Computed values

- Au₃InSb₂ (110) surface in I4/mmm, 5.6 Å thick layer: HSE06 hybrid DFT average DOS within approximately ±0.2 eV of the Fermi level 0.485 states/eV per atom
- PbTi2SnO6 in Amm2: DD-RSH-CAM calculated E_gap 2.9 eV
- CaY₃Pt₈ in P3m1, nickel atom occupying a platinum lattice site (Ni(Pt)) (site 2 of 4), site fraction 1/24: r2SCAN+rVV10 average DOS within approximately ±0.4 eV of the Fermi level 0.599 states/eV per atom
- Ti4Cu5Ag in Cmmm: r2SCAN+D3(BJ)-ATM (remark: doubtful: it includes the strain energy of another functional's geometry) E_f 0.0 eV per atom
- La₂Pd₆Al, film with its surfaces parallel to the (101̄0) planes, about 10 Å thick, orientation given in the ordered crystal's axes, with lutetium in place of the outermost lanthanum: HSE06 hybrid DFT average DOS within approximately ±0.2 eV of the Fermi level 0.287 states/eV per atom
- La₂Ni₃Zn₅ in P4̄m2, neutral nickel-site vacancy (V(Ni)) (5-fold site), 30-atom supercell: DFT (PBEsol) average DOS within approximately ±0.4 eV of the Fermi level 0.643 states/eV per atom
- Al3B3P4As2 in P3m1, neutral B vacancy (next to 4 P), 48-atom cell, from the pure elements: PET-OMat-S+D3(BJ) (machine-learned potential) formation enthalpy 2.0 eV
- Mg₃AgCu₂ (110) surface in P4/mmm, 8.8 Å thick layer: HSE06 hybrid DFT (remark: doubtful: it includes the strain energy of another functional's geometry) surface energy γ 1.0 J/m2
- CsNa₂Bi in Pmmn: r2SCAN+SOC calculated highest occupied to lowest unoccupied eigenvalue gap 0.048 eV
- BaLuAgS₃ in Cmcm: PBEsol+U orientationally averaged effective hole mass (harmonic average) 0.518 m_e
- Cd2STe in Pm, Li substituting for Cd (site 4 of 6), 1 in 12: HSE06 hybrid DFT calculated max. energy gap near EF 1.012 eV, calculated highest occupied to lowest unoccupied eigenvalue gap 0.000 eV
- La₂Pt₄Al₃Si in P4̄m2, gold atom occupying a platinum lattice site (Au(Pt)) (site 1 of 3), site fraction 1/16: WC average DOS within approximately ±0.4 eV of the Fermi level 0.599 states/eV per atom
- Co₆BSn₂ in Fm3̄m: MACE-MPA-0 (machine-learned potential) incompressibility 175 GPa
- Ti₃SiC in Pnma: PET-OMAD-S (machine-learned potential) mean atomic volume 13 Å³/atom
- In₃AlAs₂Sb₂ in P3m1: OFR2 (remark: doubtful: it includes the strain energy of another functional's geometry) E_f -0.2 eV per atom
- In₃N₂P in R3, neutral nitrogen-on-phosphorus antisite defect (N(P)) (site 2 of 2), 24-atom simulation cell, with respect to the elemental phases: BLYP+D3(BJ) (remark: doubtful: it includes the strain energy of another functional's geometry) formation enthalpy -0.7 eV